Simulation summary

At the PBE+D3(BJ) level, Hf2SSe3 in P-3m1 shows a cell parameter a of 3.685 Å, a lattice constant c of 24.01 Å, a ρ_calc of 7.363 g/cm^3, a mean nearest-neighbour (NN) spacing of 2.623 Å, a min. Hf–1NN distance of 2.540 Å and a maximum first-shell bond length around hafnium of 2.675 Å.